First-principles data

[DFT (r2SCAN)] Na3Cd3RuO8 (R-3m): Cd 4d partial density of states at the Fermi level per eV per Cd atom = 0.034, Ru 4d partial density of states at the Fermi level per eV per Ru atom = 1.39, O 2p partial density of states at the Fermi level per eV per O atom = 0.29
[DFT (r2SCAN)] Ca2Rh2In (C2/c): unscreened free-carrier plasma energy ħω_p = 3.08 eV, minimum principal-axis bare plasma energy ħω_p,min = 2.82 eV, lowest plasmon frequency = 10.39 eV, plasmonic FOM (−Re ε/Im ε) at 633 nm = 0.02, αs (opaque sample) = 45 %, fraction of daylight transmitted by a 10-nm-thick film = 26 %
[DFT (r2SCAN)] AgC2N5 (P21/c): average QTAIM charge of Ag = 0.70 e, average QTAIM charge of C = 1.07 e, average QTAIM charge of N = -0.57 e
[DFT (r2SCAN)] Sr3Zn5 (C2/m): Sr 4d partial density of states at the Fermi level per eV per Sr atom = 0.93, Zn 3d partial density of states at the Fermi level per eV per Zn atom = 0.007
[DFT (r2SCAN)] Ba2ZnTeO6 (Fm-3m): n(Ba 5p) per atom summed over filled states = 5.9, normalized first moment of the occupied Ba 5p projected density of states about the VBM = -10.08 eV, n(Zn 3d) per atom summed over filled states = 9.9, normalized first moment of the occupied Zn 3d projected density of states about the VBM = -4.63 eV, n(Te 5s) per atom summed over filled states = 0.7, normalized first moment of the occupied Te 5s projected density of states about the VBM = -9.28 eV
[DFT (r2SCAN)] Ca2Ni3N2 (Cmce): average QTAIM charge of Ca = 1.43 e, average QTAIM charge of Ni = 0.05 e, average QTAIM charge of N = -1.50 e
[DFT (r2SCAN)] SrMgIn2 (P4/mmm): absorptive part of the interband relative permittivity at 0.5 eV = 54, absorptive part of the interband relative permittivity at 0.75 eV = 46, absorptive part of the interband relative permittivity at 1 eV = 33, absorptive part of the interband relative permittivity at 1.25 eV = 23, absorptive part of the interband relative permittivity at 1.5 eV = 20, absorptive part of the interband relative permittivity at 2 eV = 10
[r2SCAN+rVV10] Cs8Sb2S (Immm): V/N = 46.6 Å^3/atom
[DFT (r2SCAN)] Hf2ON2 (C2/m): dNN(Hf–N) = 2.05 angstrom, dNN(Hf–O) = 2.18 angstrom
[DFT (r2SCAN)] Na2YNpO6 (P21/c): Np-site Vzz = 8.99 ×10²¹ V/m², EFG asymmetry parameter η at the Np site = 0.39
[r2SCAN+U+rVV10] Na3Tl3CrBr8 (C2/m): magnitude of the Cr spin magnetic moment with spin-orbit coupling = 3.61 μ_B, total spin magnetic moment with spin-orbit coupling = 4.00 μB per formula unit
[DFT (r2SCAN)] BaWN3 (P21/c): effective mass of electrons normal to the (100) plane = 0.48 mₑ, electron effective mass along the b axis = 1.6 mₑ, effective electron mass in the c direction = 3.0 mₑ
[DFT (r2SCAN)] NiZr4S8 (C2/m): magnetic moment per atom = 0.00 μ_B/atom
[r2SCAN+rVV10] Rb3Au2TlBi2 (Pm): CBM effective mass = 0.58 mₑ
[DFT (r2SCAN)] Ti4PtIn (C2/m): average Bader volume of Ti = 13.5 Å³, average Bader volume of Pt = 25.1 Å³, average Bader volume of In = 23.2 Å³
[DFT (r2SCAN)] HgCrIO6 (P312): ΘCW = -97 K
[DFT (r2SCAN)] Hf4InC2S (P-6m2): R at λ = 450 nm = 43 %, R at λ = 550 nm = 47 %, R at λ = 633 nm = 49 %, R at λ = 650 nm = 49 %
[r2SCAN+rVV10] ordered Sn0.5Ge0.5Se (Pmc21): in-plane electron effective mass = 0.43 mₑ, me* (DOS) = 0.60 mₑ, effective conduction band density of states (300 K) = 1.2e+19 cm⁻³, energy offset of the second conduction band from the first = 0.31 eV, hole eff. mass = 0.53 mₑ, in-plane effective mass of holes = 0.49 mₑ
[DFT (r2SCAN)] AgZr2F11 (Ibam): Eg (r2SCAN, no SOC) = 1.37 eV
[r2SCAN+rVV10] Cs2(O2)Cl (C2/m): me* (DOS) = 6.4 mₑ, effective conduction band density of states (300 K) = 4.1e+20 cm⁻³, energy of the next same-spin conduction band above the lowest conduction band = 3.40 eV, energy distance to the bottom of the conduction band of opposite spin = 3.12 eV, hole eff. mass = 7.6 mₑ, m*_DOS,h = 6.3 mₑ
[DFT (r2SCAN)] Sc4Co2Sn5 (P2/m): magnetic moment per atom = 0.00 μ_B/atom
[r2SCAN+rVV10] Cs2CrU2S6 (C2/m): magnetic moment per atom = 0.73 μ_B/atom
[r2SCAN+rVV10] MoO3 (Pc): me* (DOS) = 5.8 mₑ, effective conduction band density of states (300 K) = 3.5e+20 cm⁻³, energy offset of the second conduction band from the first = 0.02 eV, hole eff. mass = 3.9 mₑ, m*_DOS,h = 4.7 mₑ, Nv at 300 K = 2.5e+20 cm⁻³
[r2SCAN+rVV10] TlScSnS3 (Cmcm): formation energy per atom = -1.12 eV per atom